First-principles data

SnGeTi₂O₈ (Pmmm), +1.6% uniaxial strain along [001] by DFT-PBEsol → hole mass (harmonic mean over directions) 1.686 m_e, energy relative to the unstrained cell 3.270 meV/atom, uniaxial stress, positive in tension 6.046 GPa
Ge₅Si₁₁ (Pm), -0.5% biaxial strain in the (001) plane by DFT-r2SCAN → hole mass (harmonic mean over directions) 0.177 m_e, energy relative to the unstrained cell 0.732 meV/atom, mean in-plane stress, positive in tension -1.091 GPa
Cs₂AgGaCl₆ (P3̄m1), +2.4% uniaxial strain along [0001], other dimensions held by PBE+D3(BJ) (remark: doubtful) → hole mass (harmonic mean over directions) 4.127 m_e
GeSi₂O₆ (C222), -0.5% uniaxial strain along [100] by GLLB-SC (remark: doubtful) → hole mass (harmonic mean over directions) 3.585 m_e
lithium orthotitanate (Cmcm), +2.25% shear strain between [001] and [010] by DFT (LDA) (remark: doubtful) → hole mass (harmonic mean over directions) 2.304 m_e
tantalum pentoxide (Cmmm), +0.8% biaxial strain in the (001) plane by SCAN → hole mass (harmonic mean over directions) 2.148 m_e
La4Ti3O12 (R-3) by DFT-PBEsol → hole mass (harmonic mean over directions) 1.215 m_e
zirconium silicate (P2) by DFT-r2SCAN (remark: doubtful) → hole mass (harmonic mean over directions) 2.305 m_e
AlIn₂Ga₃N₆ (Cm), +1.5% uniaxial strain along [100] by DFT (LDA) → hole mass (harmonic mean over directions) 0.377 m_e, energy relative to the unstrained cell 2.032 meV/atom, uniaxial stress, positive in tension 3.542 GPa
Sr₂HfGeO₆ (Fm3̄m) by DFT (LDA) (remark: doubtful) → hole mass (harmonic mean over directions) 1.157 m_e
CdZn₂In₂O₆ (R3m), +1.6% biaxial strain in the (11-20) plane, other dimensions held by DFT-PBE → hole mass (harmonic mean over directions) 1.008 m_e
WMoS₂Te₂, nanosheet by vdW-DF-cx (remark: doubtful) → hole mass (harmonic mean over directions) 0.553 m_e
Sr₂HfTiO₆ (Pmm2), +1.5% shear strain between [010] and [100] by DFT-PBEsol (remark: doubtful) → hole mass (harmonic mean over directions) 1.304 m_e
In₂AlAs₃ (Cc), +1% biaxial strain in the (010) plane by DFT-PBEsol (remark: doubtful: the gap is so narrow that the bands may be inverted) → hole mass (harmonic mean over directions) 0.049 m_e
Ca₆PBiCl₆ (P4/mmm) by DFT-PBE → hole mass (harmonic mean over directions) 0.381 m_e, shear modulus (Hill average) 22.58 GPa, Young's modulus (Hill average) 55.57 GPa, elastic constant C11 79.49 GPa, elastic constant C12 12.03 GPa
Y₃ScO₆ (P3m1) by DFT-r2SCAN → hole mass (harmonic mean over directions) 1.044 m_e